{"compound": "FeNiBi2O6", "space_group": "R3", "method": "r2SCAN+U", "magnetic moment [μ_B/atom]": 0.0}
{"compound": "Cu4CsSeS2", "space_group": "P4/mmm", "method": "r2SCAN", "magnetic moment [μ_B/atom]": 0.0}
{"compound": "KNaN2O4", "space_group": "Fddd", "method": "r2SCAN", "magnetic moment [μ_B/atom]": 0.0}
{"compound": "PdLi2Se2", "space_group": "Cmc2_1", "method": "r2SCAN+rVV10", "magnetic moment [μ_B/atom]": 0.0}
{"compound": "AlTc2", "space_group": "I4/mmm", "method": "r2SCAN", "magnetic moment [μ_B/atom]": 0.0}
{"compound": "AuCsO", "space_group": "I4/mmm", "method": "r2SCAN+rVV10", "magnetic moment [μ_B/atom]": 0.0}
{"compound": "rhombohedral SmOF", "method": "r2SCAN", "remark": "4f moments left out", "magnetic moment [μ_B/atom]": 0.0}
{"compound": "Tl2BrCl", "space_group": "R-3m", "method": "r2SCAN+rVV10", "magnetic moment [μ_B/atom]": 0.0}
{"compound": "CoLi2F5", "space_group": "C2/m", "method": "r2SCAN+U", "magnetic moment [μ_B/atom]": 0.0}
{"compound": "InZn2AgTe4", "space_group": "I-42m", "method": "r2SCAN+rVV10", "magnetic moment [μ_B/atom]": 0.0}
{"compound": "NaGaS", "space_group": "Cmcm", "method": "r2SCAN", "magnetic moment [μ_B/atom]": 0.0}
{"compound": "BiAl3Cd2Ba4K", "space_group": "P-6m2", "method": "r2SCAN", "magnetic moment [μ_B/atom]": 0.0}